Computed values

* CaGeC [P4/nmm]: PBEsol intrinsic resistivity at 300 K 31.7 μΩ·cm
* W2IrCo [P4/mmm], on the lattice of W2IrRh: PBEsol intrinsic resistivity at 300 K 13.4 μΩ·cm
* tetragonal CaHfPt2 [#123], on the lattice of CaHfNi2: r2SCAN intrinsic resistivity at 300 K 10.8 μΩ·cm
* ScZrIr2 [Cmmm]: r2SCAN intrinsic resistivity at 300 K 16.1 μΩ·cm
* MoN [Pm-3m]: r2SCAN intrinsic resistivity at 300 K 25.5 μΩ·cm
* ZrMoC [P31m]: r2SCAN (remark: doubtful) intrinsic resistivity at 300 K 109.1 μΩ·cm
* LaZnGa3 [I-4m2]: PBEsol intrinsic resistivity at 300 K 29.7 μΩ·cm
* Al5Zn [P-6m2]: PBEsol intrinsic resistivity at 300 K 4.7 μΩ·cm